PdAg (space group P-6m2, hexagonal), fixed AuAg cell; LDA; D(EF): 0.521 states/eV per atom; mean carrier speed at the Fermi energy: 6.121 10⁵ m/s
TiV3O6 (space group R3, rhombohedral), under biaxial strain of +1% in the (0001) plane; GGA-PBE; D(EF): 0.629 states/eV per atom; spin polarisation of the electronic states near the Fermi level: 29.44 %; highest spin moment of any atom: 1.603 μ_B
hcp Ru; LDA (remark: doubtful); D(EF): 0.769 states/eV per atom
Ge2VSbTe5 (space group P3m1, trigonal); r²SCAN; D(EF): 0.454 states/eV per atom; spin polarisation of the electronic states near the Fermi level: 86.68 %; highest spin moment of any atom: 2.329 μ_B
Mn2GaAlGe2 (space group P4mm); GGA-PBEsol; D(EF): 0.637 states/eV per atom; spin polarisation of the electronic states near the Fermi level: -68.91 %; highest spin moment of any atom: 1.716 μ_B
NbVSi2 (space group Cmmm); rVV10; D(EF): 0.658 states/eV per atom; mean carrier speed at the Fermi energy: 4.887 10⁵ m/s
Ni2Ag3Cu2Ga (space group Pmmm, orthorhombic); r²SCAN; D(EF): 0.283 states/eV per atom
LaNbC2 (space group R-3m, rhombohedral); GGA-PBEsol; D(EF): 0.258 states/eV per atom; mean carrier speed at the Fermi energy: 4.467 10⁵ m/s
CuO (space group Fm-3m, cubic); GGA-PBEsol; D(EF): 0.705 states/eV per atom; mean carrier speed at the Fermi energy: 4.794 10⁵ m/s
TlInAsBr (space group Fmmm, orthorhombic), under biaxial strain of +1% in the (100) plane; GGA-PBE; D(EF): 0.161 states/eV per atom; strain energy per atom: 0.440 meV atom⁻¹; mean in-plane stress σ∥ (positive = tensile): 0.288 GPa
CuZnSn2O6 (space group R3, rhombohedral), at 16 GPa; GGA-PBEsol; D(EF): 0.437 states/eV per atom; spin polarisation of the electronic states near the Fermi level: -100 %; highest spin moment of any atom: 0.618 μ_B
CaZrC4 (space group P-1, triclinic); PBE+U; D(EF): 0.244 states/eV per atom
TaSnSe4 (space group P2/m, monoclinic), +4.5% [001] uniaxial strain, lateral dimensions fixed; LDA; D(EF): 0.533 states/eV per atom; uniaxial stress (tension positive): 4.408 GPa
PbRu2NbO6 (space group P4/mmm); GGA-PBEsol (remark: doubtful); D(EF): 0.710 states/eV per atom; highest spin moment of any atom: 0.514 μ_B
TiInN2 (space group P4/mmm); LDA; D(EF): 0.421 states/eV per atom; mean carrier speed at the Fermi energy: 4.484 10⁵ m/s; shear modulus (VRH average): 112.5 GPa; E_VRH: 290.8 GPa; elastic stiffness coefficient c11: 439.1 GPa; elastic stiffness coefficient c12: 143.7 GPa
Li2TaOsO6 (space group R3, rhombohedral); GGA-PBEsol; D(EF): 0.486 states/eV per atom; spin polarisation of the electronic states near the Fermi level: 51.32 %